Task: estimate the r²SCAN result for trigonal ordered In₀.₅Al₀.₅N [P3m1] (-3% uniaxial strain parallel to [0001]).
Answer: effective mass of electrons 0.18 m0

Task: estimate the revTPSS result for Ba2TiSnO6 [P4/mmm] (remark: doubtful).
Answer: effective mass of electrons 0.66 m0

Task: estimate the PBE+D3(BJ) result for TiSn2S6 [P-3m1] (+1.2% biaxial strain in the (0001) plane) (remark: doubtful).
Answer: effective mass of electrons 1.04 m0

Q: What does GGA-PBEsol give for monoclinic SiO₂ [C2/c] (under biaxial strain of +1.6% in the (010) plane, other dimensions fixed)?
A: The effective mass of electrons is 0.54 m0.
When SiO2 (amorphous) is measured, the electron mass is 0.5 m_e (film, tunnelling effective mass, thermally grown thin oxide, Fowler-Nordheim tunnelling).

Q: What does LDA give for a 2D form of PbTiBr₆ (+3.2% uniaxial strain along the shortest lattice vector) (remark: doubtful)?
A: The effective mass of electrons is 2.16 m0.

Task: estimate the GGA-PBEsol result for polar orthorhombic HfO₂ [Pca2₁] (at p = 2.5 GPa).
Answer: effective mass of electrons 1.76 m0

Q: What does r²SCAN give for rock salt GaN (+1.6% uniaxial strain parallel to [111])?
A: The effective mass of electrons is 0.24 m0.
In the lab, unstrained GaN (wurtzite, P63mc) shows an electron mass of 0.2 m_e (300 K).

Q: What does PBE+D3(BJ) give for AlGa3B4N4P4 [P-6m2] (+3% biaxial strain in the (0001) plane, other dimensions held) (remark: doubtful: the gap is so narrow that the bands may be inverted)?
A: The effective mass of electrons is 0.12 m0.